orthorhombic Ti3GeC [Cmcm] was studied in r²SCAN, where its mean Bader charge (Ti) equals 1.30 e, its mean Bader charge (Ge) equals -1.74 e and its mean Bader charge (C) equals -2.16 e.
monoclinic Sr3S2I2 [C2/m] was studied in r²SCAN+rVV10, where its mean Bader charge (Sr) equals 1.53 e, its mean Bader charge (S) equals -1.50 e and its mean Bader charge (I) equals -0.79 e.